At the HSE06 level, the (11-20) surface of TaAlN2 (P3m1) (4.7 Å film) (remark: doubtful) shows a calculated band-gap energy of 0.58 eV.

At the HSE06 level, Cu₂HgSnTe₄ (No. 121) (remark: doubtful) shows a calculated maximum gap around the Fermi energy of 0.432 eV and a calculated occupied-unoccupied gap of 0.432 eV.